Computed values

With PBEsol, we obtain for strontium molybdenum trioxide in Imma ([100], [001] shear strain component = +2.25%) an energy relative to the unstrained cell of 2.198 meV/atom and a shear stress of 2.531 GPa. With PBEsol, we obtain for RhCoAs₂ in P-3m1 a volume of 14 Å³/atom.